| Compound | System | Method | Remark | C 1s binding energy (referenced to the vacuum level of the adsorbate-free surface, calibrated to one measured line) [eV] |
|---|---|---|---|---|
| a-SiO2 (4.1 OH/nm²) | C atom (in a molecule with no bond to the surface; bonded to O and 2 C; one of 2 alike) of intact adsorbed hexafluoroacetylacetone (enol), adsorbed at an areal density of 0.69/nm² | HSE06 ΔSCF on r2SCAN+rVV10 geometries | its lab check passed, but had no case like this; one small patch, and a learned potential made the glass; the surface is metastable, as it has a lower form | 293.88 |